Simulation summary

Compound	Symmetry	Method	Result
C12H22Cl2MgN10O6	P-1	r²SCAN+rVV10	mean Bader basin volume V_Bader of Mg 4.7 Å^3; mean Bader basin volume V_Bader of C 9.5 Å^3; mean Bader basin volume V_Bader of O 19.1 Å^3; mean Bader basin volume V_Bader of N 13.1 Å^3; mean Bader basin volume V_Bader of H 3.5 Å^3; mean Bader basin volume V_Bader of Cl 37.4 Å^3
SrAg2GaSi	#107	DFT-r2SCAN	elastic tensor component C11 127 GPa; elastic tensor component C12 21.8 GPa; elastic tensor component C13 56.2 GPa; elastic tensor component C33 113 GPa; elastic tensor component C44 39.1 GPa; elastic tensor component C66 24.6 GPa